We ran rev-vdW-DF2 on Rh(111) with subsurface interstitial O (O coverage of 1.8 atoms/nm², most favorable site 2.15 to 4.3 Å beneath the surface) and found that its maximum host-atom displacement is 0.30 Å and its elastic energy of the host crystal is 1.78 eV. When the transition state for diffusion of H into the Al-terminated RuAl(100) surface (the most weakly bound atom of an adsorbed layer of 9.8 H atoms/nm² (7 per cell), with the others left on the surface, between its most stable site on the surface and that up to 2.15 Å deep) is calculated with rev-vdW-DF2, the maximum displacement of a substrate atom due to all H atoms in the supercell is 0.51 Å and the total strain energy of the substrate in the simulation cell, arising from all its H atoms is 1.31 eV. When the O in-diffusion saddle point at the (0001)-oriented Ru surface (the most weakly bound atom of an adsorbed layer of 5.2 O atoms/nm² (3 per cell), with the others left on the surface, between its most stable site up to 2.15 Å deep and that 2.15 to 4.3 Å deep) is calculated with rev-vdW-DF2, the maximum displacement of a substrate atom due to all O atoms in the supercell is 0.35 Å and the total strain energy of the substrate in the simulation cell, arising from all its O atoms is 3.26 eV. We ran rev-vdW-DF2 on atomic O on the Si-terminated PtSi(011) surface (axes b < a < c, the most weakly bound atom of an adsorbed layer of 10.1 O atoms/nm² (8 per cell), with the others left on the surface, most stable site) (remark: metastable, as a structure with a displaced host atom lies over 1 eV lower) and found that its maximum displacement of a substrate atom due to all O atoms in the supercell is 0.65 Å and its total strain energy of the substrate in the simulation cell, arising from all its O atoms is 4.25 eV. We ran rev-vdW-DF2 on subsurface N_i beneath Ni/Si-terminated NiSi(111) (axes b < a < c, 1.3 N atoms/nm², most stable site 2.15 to 4.3 Å deep) and found that its maximum host-atom displacement is 0.60 Å and its elastic energy of the host crystal is 1.05 eV. We ran rev-vdW-DF2 on Mo(111) with subsurface interstitial Si (Si coverage of 1.9 atoms/nm², most favorable site 2.15 to 4.3 Å beneath the surface) and found that its maximum host-atom displacement is 1.00 Å and its elastic energy of the host crystal is 4.72 eV. When H* on Si-terminated TaSi2(10-12) (lowest-energy site at a coverage of 1.0 H/nm²) is calculated with rev-vdW-DF2, the maximum host-atom displacement is 0.15 Å and the elastic energy of the host crystal is 0.08 eV. When subsurface N interstitial at the Al-terminated Al3Ta(110) surface (N coverage of 1.4 atoms/nm², most favorable site 2.15 to 4.3 Å beneath the surface) is calculated with rev-vdW-DF2, the maximum host-atom displacement is 0.15 Å and the elastic energy of the host crystal is 0.33 eV. When subsurface interstitial O under the Ni-terminated δ-Ni2Si(100) surface (axes b < a < c, the most weakly bound atom of an adsorbed layer of 5.7 O atoms/nm² (3 per cell), with the others left on the surface, most stable site 2.15 to 4.3 Å deep) is calculated with rev-vdW-DF2, the maximum displacement of a substrate atom due to all O atoms in the supercell is 0.54 Å and the total strain energy of the substrate in the simulation cell, arising from all its O atoms is 2.23 eV. When subsurface interstitial C under the Ru/Si-terminated CsCl-type RuSi(110) surface (1.4 C atoms/nm², most stable site up to 2.15 Å deep) is calculated with rev-vdW-DF2, the maximum host-atom displacement is 0.49 Å and the elastic energy of the host crystal is 1.07 eV. We ran rev-vdW-DF2 on subsurface interstitial S under the Al-terminated θ-CuAl2(001) surface (1.4 S atoms/nm², most stable site 2.15 to 5 Å deep) and found that its maximum host-atom displacement is 0.81 Å and its elastic energy of the host crystal is 1.73 eV. We ran rev-vdW-DF2 on the transition state for inward diffusion of O at CoSi(100) with mixed Co/Si termination (θ_O = 1.3 atoms/nm², between the lowest energy minima in the depth ranges 0–2.15 Å and 2.15–4.3 Å) and found that its maximum host-atom displacement is 0.66 Å and its elastic energy of the host crystal is 1.91 eV. When subsurface interstitial B under the Si-terminated CoSi2(111) surface (2.0 B atoms/nm², most stable site 2.58 to 5.16 Å deep) is calculated with rev-vdW-DF2, the maximum host-atom displacement is 0.77 Å and the elastic energy of the host crystal is 1.41 eV. When atomic F on the Ir(111) surface (the most weakly bound atom of an adsorbed layer of 5.2 F atoms/nm² (3 per cell), with the others left on the surface, most stable site) is calculated with rev-vdW-DF2 (remark: metastable, as a structure with another adatom moved lies lower), the maximum displacement of a substrate atom due to all F atoms in the supercell is 0.06 Å and the total strain energy of the substrate in the simulation cell, arising from all its F atoms is 0.13 eV. When subsurface Cl_i beneath Al/Ni-terminated NiAl(110) (Cl coverage of 1.4 atoms/nm², most favorable site 2.15 to 4.3 Å beneath the surface) is calculated with rev-vdW-DF2, the maximum host-atom displacement is 0.82 Å and the elastic energy of the host crystal is 3.70 eV. We ran rev-vdW-DF2 on subsurface interstitial F under the Cu(111) surface (the most weakly bound atom of an adsorbed layer of 9.9 F atoms/nm² (5 per cell), with the others left on the surface, most stable site 2.15 to 4.3 Å deep) (remark: a host atom moved far off its site; metastable, as a structure with a displaced host atom lies lower) and found that its maximum displacement of a substrate atom due to all F atoms in the supercell is 1.30 Å and its total strain energy of the substrate in the simulation cell, arising from all its F atoms is 2.24 eV.